First-principles data

gas-phase dissociation AlCl2(OtBu)⁻ → AlCl2⁻ + OtBu
functional: ωB97M-V//ωB97X-D3(BJ)
remark: not checked against measurements
dissociation energy at 0 K: 3.35 eV

the gas-phase dissociation Si(NCO)4⁺ → Si(NCO)3⁺ + NCO
functional: ωB97M-V//ωB97X-D3(BJ)
remark: not checked against measurements
dissociation energy at 0 K: 1.59 eV

gas-phase dissociation CF3OH⁻ (in loosely held pieces) → CF3 + OH⁻, parent molecule: trifluoromethanol
functional: ωB97M-V//ωB97X-D3(BJ)
remark: not checked against measurements
dissociation energy at 0 K: 3.80 eV

the gas-phase dissociation GaF3(thf)⁻ (in loosely held pieces) → GaF3⁻ + THF, thf: tetrahydrofuran
functional: ωB97M-V//ωB97X-D3(BJ)
remark: not checked against measurements
dissociation energy at 0 K: 0.39 eV